Simulation summary

According to HSE06, NaBiTi2O6 [C2/m] has a theoretical electronic band gap of 4.1 eV. As measured, Na0.5Bi0.5TiO3 (alloy, R3c) has an optical gap of 3.03 eV (ceramic, direct-gap Tauc plot, UV-visible Tauc plot).
According to PBE, MoHfN2 [P-6m2] has an a of 2.959 Å and a length of lattice vector c of 5.821 Å.
According to HSE06, AlGa2InSb4(11-20) surface [R3m] (11.0 Å thick film) has a theoretical minimum direct energy gap of 1.172 eV.
At the MACE-MPA-0+D3(BJ) (machine-learned potential) level, the neutral point defect V_Ga (site 1 of 3) in Ga3InSe4 [P3m1] (32-atom supercell, referenced to the pure elements) shows an E_f of 2.4 eV.
According to PBEsol, TaKO3 [C2/m] has a mean separation ⟨d⟩ between potassium and its 4 closest neighbors of 2.681 Å.
At the PBE level, the (100) surface of FeB-type TiSi [Pnma] (13.1 Å film) shows a γ_surf of 2.3 J/m2.
At the r²SCAN+D3(BJ) level, WSiC2 [P3m1] shows an electronic density of states near the Fermi level (within about 0.4 eV) of 0.355 states/eV per atom.
According to r2SCAN, AlGaAsSb [R3m] has a theoretical widest DOS gap near the Fermi level EF of 0.801 eV and a theoretical ε(lowest unoccupied) − ε(highest occupied) of 0.801 eV.
At the HSE06 level, a sheet of ZrSSe [P-3m1] (1 layer) (remark: doubtful) shows an EA of 5.0 eV.
According to WC, Si(110) surface [Ia-3] (H-passivated thin film, t = 4.7 Å) (remark: doubtful: it includes the strain energy of another functional's geometry) has a surface energy referenced to the bulk and molecular H2 of 0.135 J/m2.
According to PBE, a neutral Cd-on-Mg antisite in MgCdZnO3 [P-3m1] (48-atom cell, from the pure elements) has an E_f of 3.7 eV.
According to r2SCAN, a (110)-oriented film of TlI (about 15 Å thick, with indium in place of the outermost thallium) has an EA of 4.0 eV.